Calculations on substitutional bismuth on the silicon site in beta-CSi (charge +1, no free-carrier scattering, 1e20 defects/cm³) with PBEsol (partly with r²SCAN force constants) + T-matrix and Boltzmann transport (remark: the same calculation in r2SCAN missed its lab check on dopants that give free carriers; the defect's scattering is probably a little low; from a small supercell, whose images affect the defect strongly) yield an average phonon-defect relaxation rate 1/τ at 2 THz, force-constant change only of 0.037 ns⁻¹, an average phonon-defect relaxation rate 1/τ at 3 THz, force-constant change only of 0.27 ns⁻¹, an average phonon-defect relaxation rate 1/τ at 4 THz, force-constant change only of 1.3 ns⁻¹, an average phonon-defect relaxation rate 1/τ at 6 THz, force-constant change only of 18 ns⁻¹, an average phonon-defect relaxation rate 1/τ at 8 THz, force-constant change only of 83 ns⁻¹ and an average phonon-defect relaxation rate 1/τ at 12 THz, force-constant change only of 20 ns⁻¹.